Calculations on the reaction Ru(Me-amd)2(CO)2* → Ru(Me-amd)2(CO)* + CO* on Ru(10-15) precovered with 5.9 O per nm² (1.69 nm² cell, Me-amd: N,N'-dimethylacetamidinate) with harmonic transition-state theory on optB88-vdW//rev-vdW-DF2 (remark: the same calculation in rev-vdW-DF2 missed its lab check on clean surfaces' barriers; the layer rearranges into a higher form than its reference, and a lower one may exist; the search may have missed a lower arrangement of the layer; only an estimate, as no saddle converged; may be too fast, as any rise to the separated fragments isn't counted) yield a log10(kf/s⁻¹) at 200 °C of 7.3, a log10(kf/s⁻¹) at 300 °C of 8.3, a log10(kf/s⁻¹) at 400 °C of 9.0 and a log10(sr) at 300 °C, with sr the reactive sticking coefficient without blocking by the layer of 0.0.
Calculations on the etch step (*Ge)GeH3 + H2O(g) → *GeH + GeH3(OH)(g) (H2O breaking the last Ge-Ge back bond) on Ge(111) with a single hydrogen atom chemisorbed on each first-layer germanium atom (1.25 nm² cell) with r2SCAN+rVV10 yield a change in zero-point energy from the adsorbed reactant to the transition state of 0.02 eV, a zero-point energy correction to the TS energy with respect to the isolated reactants of 0.08 eV, a ΔZPE for reactant adsorption of 0.06 eV and a ZPE(separated products) − ZPE(separated reactants) of -0.02 eV.